Computed values

When YCuOS in P4/nmm is calculated with r2SCAN, the magnitude of the S quadrupole coupling constant is 1.05 MHz and the highest S NQR frequency is 0.523 MHz.

When C21H13NOS2 in P-1 is calculated with r2SCAN+rVV10, the magnitude of the N quadrupole coupling constant is 3.42 MHz and the highest N NQR frequency is 2.95 MHz.

When CrTa3S6 in P6_322 is calculated with r2SCAN, the magnitude of the S quadrupole coupling constant is 6.20 MHz and the highest S NQR frequency is 3.11 MHz.

When CaPdAu3 in Cmcm is calculated with r2SCAN, the magnitude of the Pd quadrupole coupling constant is 109 MHz and the highest Pd NQR frequency is 29.0 MHz.